First-principles data

| compound | space group | system | theory | remark | result |
|---|---|---|---|---|---|
| 4H-silicon carbide | P6₃mc | W_Si center, 4H polytype, quasi-cubic silicon site, q = +1, 1 unpaired spin, without phonon-carrier scattering, orientation-averaged | PBEsol (partly with r²SCAN force constants) + T-matrix and Boltzmann transport | the same calculation in r2SCAN missed its lab check on dopants that give free carriers; the defect's scattering is probably a little low; leaves out scattering by the defect's spin or reorientation; rough, as it's largely extrapolated to long waves; rough, as its electronic state depends on the k-points; the force constants are rough; sensitive to a small gap between the defect's levels | k_L (300 K, defect conc. 1e21 cm⁻³) 23.5 W m-1 K-1 |
| zinc-blende GeSi | F-43m | Na on Si's site, ordered model, neutral, 1 unpaired electron, 1e20 defects/cm³ | HSE06 (partly with r²SCAN force constants) + T-matrix and Boltzmann transport | the same calculation in r2SCAN missed its lab check; leaves out scattering by the defect's spin or reorientation; may not be converged in the phonon mesh; the change in the bonds probably reaches beyond the atoms calculated; rough, as its spin state depends on the k-points; the real, disordered material conducts heat much less well; rough, as an atom is too loosely held to be harmonic | 300 K lattice thermal conductivity with phonon MFPs boundary-limited to 20 nm 7.22 W m-1 K-1; 300 K lattice thermal conductivity with phonon MFPs boundary-limited to 100 nm 13.3 W m-1 K-1; 300 K lattice thermal conductivity with phonon MFPs boundary-limited to 1000 nm 21.0 W m-1 K-1 |
| zinc-blende indium phosphide | F4̄3m | C_In center, q = -1, C relaxed off-site, no electron–phonon scattering, defect density 1e20 cm⁻³ | PBEsol (partly with r²SCAN force constants) + T-matrix and Boltzmann transport | the same calculation in r2SCAN missed its lab check on dopants that give free carriers; rough, as its electronic state depends on the k-points; the force constants are rough | lattice thermal conductivity at 300 K with defect scattering from the mass difference only 28.8 W m-1 K-1 |
| B4 zinc oxide | - | Cr_Zn center, q = +1, S = 3/2, n_def = 1×10²⁰ cm⁻³, without phonon–carrier scattering, orientational average | PBEsol (partly with r²SCAN force constants) + T-matrix and Boltzmann transport | the same calculation in r2SCAN missed its lab check on dopants that give free carriers; the defect's scattering is probably a little low; leaves out scattering by the defect's spin or reorientation; the force constants are rough; sensitive to a small gap between the defect's levels | κ_lat at 300 K with the defect modeled as a pure force-constant perturbation 28.9 W m-1 K-1 |